Simulation summary

tetragonal Ga2 In3 Te5 in I4/mmm, no. 139, (110)-oriented surface, 12.1 Å film by HSE12 -> calculated band gap 0.00 eV
orthorhombic Al4 Au1 Ba2 Pt1 in Amm2, no. 38, (010)-oriented surface, 8.5 Å film by DFT-PBEsol -> work function 3.74 eV
trigonal C6 Mo1 Si5 in P3m1, no. 156, neutral Si vacancy (site 4 of 5), 48-atom cell by DFT-HSE06 -> density of states within about 0.4 eV of the Fermi level 0.147 states/eV per atom
monoclinic Co2 Cs4 F2 S3 Se1 in Cm, no. 8 by PET-OMat-S (machine-learned potential) -> highest zone-centre vibration of the computed cell 485.6 cm⁻¹, energy of mixing from Cs2CoS2F and Cs2CoSe2F in the P-3m1 structure 2.873 meV/atom
rhombohedral Pt3 Ti2 Zn2 in R-3m, no. 166, (0001)-oriented surface, 6.6 Å film by optPBE-vdW -> density of states within about 0.2 eV of the Fermi level 0.634 states/eV per atom
NiAs-type aluminum phosphide, (11-20)-oriented surface, 8.9 Å film by r2SCAN+D4 -> density of states within about 0.4 eV of the Fermi level 0.183 states/eV per atom
Mg2PdO4 in Imma, Be substituting for Mg (6-fold site), 1 in 16 by DFT-PBEsol -> substitution energy 1.15 eV
Hf2NbAg in P4/mmm, (110) surface, 9.5 Å film by HISS -> density of states within about 0.2 eV of the Fermi level 0.782 states/eV per atom
rhombohedral Co1 Fe2 Ni4 in R3m, no. 160 by DFT-PBEsol -> density of states within about 0.2 eV of the Fermi level 1.211 states/eV per atom, spin polarisation near the Fermi level -61.06 %, largest spin moment on one atom 2.396 μB
orthorhombic Mo1 N3 Y1 in Pmc21, no. 26 by DFT-HSE06 -> volume 12.9 Å³/atom
monoclinic Mg12 S10 Se1 Te1 in C2, no. 5 by optB88-vdW (remark: doubtful: it includes the strain energy of another functional's geometry) -> formation energy -1.57 eV/atom
tetragonal Rb2 Sn1 Sr1 Te4 in I-42m, no. 121, (100)-oriented surface, 13.0 Å film by DFT (LDA) -> calculated smallest direct gap 1.254 eV
MgMnBi2S4Br2 in C2/m, neutral Br-on-S antisite (3-fold site), 30-atom cell by DFT-PBEsol (remark: not the ground state) -> net spin moment of the cell 14.01 μB, largest spin moment on one atom 4.131 μB
Sr3Au2Ga4 in C2/m, (110) surface, 8.3 Å film by DFT-PBEsol -> work function 3.16 eV
monoclinic Ca1 N4 P2 in Cc, no. 9, neutral N vacancy (site 2 of 4), 28-atom cell by DD-RSH-CAM (remark: doubtful) -> calculated widest gap near the Fermi level 2.399 eV
rhombohedral Ag1 Ir1 O6 Pd2 in R3, no. 146 by SevenNet-0 (machine-learned potential) -> formation energy -0.40 eV/atom
monoclinic F1 Nb1 O4 Zr1 in C2/m, no. 12 by DFT-PBEsol (remark: doubtful) -> hole mass (harmonic mean over directions) 3.273 m_e
chalcopyrite CdGeP2 in I-42d, Fe substituting for Cd, 1 in 8 by DFT-HSE06 -> calculated widest gap near the Fermi level 1.453 eV, calculated gap between filled and empty levels 1.453 eV, net spin moment of the cell 4 μB, largest spin moment on one atom 3.510 μB [expt.: undoped CdGeP2 (I-42d): band gap = 1.8 eV (0 K)]
tetragonal Al1 Ca6 Ga1 in I4/mmm, no. 139, (100)-oriented surface, 7.9 Å film by vdW-DF3-opt1 (remark: doubtful) -> density of states within about 0.2 eV of the Fermi level 1.009 states/eV per atom
K2Mg2Si2O7 in P-31m, (10-10) surface, 8.8 Å film by DFT-PBEsol -> ionization potential 4.21 eV
orthorhombic As1 Ga3 N1 Sb1 in Imm2, no. 44, (100)-oriented surface, 5.6 Å film by r2SCAN+SOC -> ionization potential 4.68 eV
rhombohedral In3 Se2 in R-3m, no. 166, neutral Se on the In site (next to 3 In and 3 Se), 35-atom cell, In-rich by r2SCAN+D3(BJ)-ATM (remark: doubtful: it includes the strain energy of another functional's geometry) -> formation energy 1.47 eV
tetragonal Al1 Ga2 In1 P4 in I-4, no. 82, Sn atom occupying an Al lattice site, 1 in 5 by DFT-r2SCAN -> lattice constant a 5.609 Å, lattice constant c 11.15 Å, mean distance from the doped site to its 4 nearest neighbours 2.567 Å, change in volume per atom 1.599 %
Mn5Fe3 in Cmmm, neutral N interstitial, 32-atom cell by DFT-r2SCAN (remark: doubtful: the cell may not be fully relaxed) -> density of states within about 0.4 eV of the Fermi level 0.943 states/eV per atom, spin polarisation near the Fermi level -11.54 %, net spin moment of the cell 97.37 μB, largest spin moment on one atom 3.394 μB
triclinic H1 Hg1 I1 in P1, no. 1, two-dimensional structure, 1 layer by PBEsol+D3(BJ) -> ionization potential 5.94 eV
tetragonal Cd2 S1 Se1 in I41/amd, no. 141, (110)-oriented surface, 7.8 Å film by r2SCAN+SOC (remark: doubtful: it includes the strain energy of another functional's geometry) -> surface energy 0.60 J/m2
triclinic Cd3 Hg1 Se1 Te3 in P1, no. 1, As atom occupying a Te lattice site (site 1 of 3), 1 in 12 by DFT-r2SCAN -> lattice constant a 4.532 Å, lattice constant b 7.880 Å, lattice constant c 7.878 Å, mean distance from the doped site to its 4 nearest neighbours 2.583 Å, change in volume per atom -1.611 %
tetragonal Co2 Si2 Zr1 in I4/mmm, no. 139, Ga atom occupying a Zr lattice site, 1 in 5 by DFT-PBEsol -> density of states within about 0.4 eV of the Fermi level 0.590 states/eV per atom
hexagonal La5 Pb3 Sb1 in P63/mcm, no. 193 by DFT (LDA) -> density of states within about 0.4 eV of the Fermi level 0.850 states/eV per atom
monoclinic Cd2 Pb1 Sr1 Te4 in P2/m, no. 10 by SevenNet-l3i5 (machine-learned potential) -> volume 32.5 Å³/atom
BaZrP2 in R-3m by DFT-PBEsol -> volume 23.8 Å³/atom
tetragonal Ag2 Ge1 Hg1 Se4 in I-42m, no. 121, (100)-oriented surface, 8.8 Å film by vdW-DF-C09 -> ionization potential 5.47 eV